Computed values

- LaMn4Al8 in I4/mmm, -0.75% biaxial strain in the (001) plane: GGA-PBEsol electronic density of states near the Fermi level (within about 0.4 eV) 0.714 states/eV per atom, spin polarization near the Fermi level -15.72 %, largest local spin magnetic moment μ_spin 2.130 μ_B, strain energy per atom 1.575 meV per atom, average in-plane stress (tensile positive) -2.044 GPa
- SnSi11 in C222, (001) in-plane biaxial strain of -1.6%: GGA-PBEsol electronic density of states near the Fermi level (within about 0.4 eV) 0.364 states/eV per atom, average in-plane stress (tensile positive) -3.571 GPa
- HfWTi2O8 in Pm, +1% (001) biaxial strain, out-of-plane dimension fixed: GGA-PBE (remark: doubtful) electronic density of states near the Fermi level (within about 0.4 eV) 0.434 states/eV per atom
- Ti5MoN6 in C2/m, uniaxial strain ∥ [001]: -2.4%: SCAN electronic density of states near the Fermi level (within about 0.4 eV) 0.419 states/eV per atom
- In6Se7 in P21/m, at 6 GPa: revPBE+D3(BJ) electronic density of states near the Fermi level (within about 0.4 eV) 0.148 states/eV per atom
- pentlandite Co9S8, uniaxial strain ∥ [001]: -2%: GGA-PBEsol electronic density of states near the Fermi level (within about 0.4 eV) 0.394 states/eV per atom, strain energy per atom 3.883 meV per atom, uniaxial stress σ (positive in tension) -4.698 GPa
- Pt8GeSi7 in Pm, -2.25% biaxial strain in the (010) plane: revTPSS electronic density of states near the Fermi level (within about 0.4 eV) 0.241 states/eV per atom
- GaB5P3As3 in P3m1, uniaxial strain ∥ [0001]: +1.5%: r2SCAN meta-GGA electronic density of states near the Fermi level (within about 0.4 eV) 0.172 states/eV per atom